## Zr2Sn (Pnma), (001) surface, 18.2 Å film
r2SCAN results
work function: 3.24 eV

## BaPdSi3 (I4mm)
LDA results
density of states within about 0.2 eV of the Fermi level: 0.383 states/eV per atom

## NaBaBO3 (C2/m), neutral Na vacancy (site 2 of 2), 48-atom cell, from the pure elements
HSE06 results
remark: doubtful: it includes the strain energy of another functional's geometry
formation energy: 4.69 eV

## SrH4O2Cl2 (C2/c), chlorine-site selenium (Se_Cl), 1 in 8
RS-DDH results
remark: doubtful
computed widest gap near the Fermi level: 3.505 eV

## WIr2Co (Amm2)
LDA results
density of states within about 0.4 eV of the Fermi level: 0.723 states/eV per atom
spin polarisation near the Fermi level: 0.49 %
largest spin moment on one atom: 0.169 μB

## Ti2Co3Si (P63/mmc), titanium-site hafnium (Hf_Ti), 1 in 12
PBEsol results
density of states within about 0.4 eV of the Fermi level: 1.051 states/eV per atom

## MgMnAu2 (P4/mmm)
PBEsol+DMFT results
largest lasting moment of a d shell in the paramagnet: 3.765 μB
largest instantaneous moment of a d shell: 3.854 μB

## WTiSiC3 (P3m1)
PET-OMat-S (machine-learned potential) results
lowest optical phonon at the zone centre (negative if imaginary): 76.33 cm⁻¹